Computed values

According to r2SCAN + spin-orbit coupling, Pd₃S (Cmcm) (r2SCAN-optimized geometry with lattice parameters b < c < a) has a product ρλ of resistivity and mean free path (constant mean free path, along a) of 19.9 ×10⁻¹⁶ Ω m², a product ρλ of resistivity and mean free path (constant mean free path, along b) of 47.5 ×10⁻¹⁶ Ω m², a product ρλ of resistivity and mean free path (constant mean free path, along c) of 42.2 ×10⁻¹⁶ Ω m² and a product ρλ of resistivity and mean free path (constant mean free path, from the conductivity's mean over directions) of 31.6 ×10⁻¹⁶ Ω m².